Calculated properties

Task: estimate the optB88-vdW result for a neutral barium-on-calcium antisite defect in ordered Ba0.5Ca0.5Mg0.5Zn0.5 (F-43m, No. 216) (cell size N_atoms = 32).
Answer: average DOS within approximately ±0.4 eV of the Fermi level 0.814 states/eV per atom